r2SCAN+rVV10 predicts that the reaction CoCp(CO)2 → Co(C5H5)(CO)* + CO (CoCp(CO)2 = dicarbonyl(cyclopentadienyl)cobalt) at a full inhibitor layer of bis(dimethylamino)dimethylsilane (bound by SiMe2(NMe2)2 + H* → SiC4H12N* + C2H7N; 2.1 per nm²), less one molecule per cell, on a-SiO$_{2}$ (4.1 OH/nm²) (1.45 nm² cell) (remark: one patch of a glass that a learned potential made; the reference layer relaxed to a lower form; the slab has a lower form) has a partial charge of the reacting O atom at the transition state from Bader analysis of -1.65 e, a partial charge of the reacting Co atom at the transition state from Bader analysis of 0.77 e and a partial charge of the reacting C atom at the transition state from Bader analysis of 1.09 e.